Computed values

optB88-vdW//rev-vdW-DF2 predicts that the elementary step Ni(CH2CHCH2)* → Ni(CH2CCH2)* + H* on the Ni-terminated (100) surface of δ-Ni2Si (axes b < a < c) (remark: this method puts whole depositions too far uphill) has a reaction energy with each species adsorbed separately of 0.75 eV. HSE06-D3(BJ)//r2SCAN+rVV10 predicts that the reaction HfCp(NMe2)3 → Hf(C5H5)(NMe2)2* + NMe2* (dissociative adsorption) on bare Si(100) with asymmetric dimers in a p(2×2) arrangement (1.18 nm² simulation cell) (remark: not checked against measurements) has a ΔE_rxn from the separated reactants to the product of -3.10 eV and a reaction energy relative to the separated reactants, product at the best site found of -4.22 eV.